PBE predicts that CMoNNb (P3m1) (+2.4% biaxial strain in (0001), no Poisson relaxation) has an average nearest-neighbour interatomic distance of 2.232 Å, a minimum first-shell coordination distance d_min of Mo of 2.210 Å and a maximum distance from Mo to its first-shell neighbors of 2.276 Å.

r2SCAN gives O₇ScSi₂Y (C2) a V/N of 12.2 Å³/atom.

PBE+D3(BJ) gives WSTe (P-6m2) (+2.4% biaxial strain in the (0001) plane, other dimensions held) a ΔE vs. the undeformed cell of 15.56 meV/atom and a direction-averaged in-plane stress σ_ip (positive for tension) of 4.897 GPa.

r2SCAN predicts that Ge₃SnTe₄ (C2/m) (-3.6% [100] uniaxial strain, lateral dimensions fixed) has an average nearest-neighbour interatomic distance of 2.949 Å, a minimum first-shell coordination distance d_min of Ge of 2.919 Å and a maximum distance from Ge to its first-shell neighbors of 3.061 Å.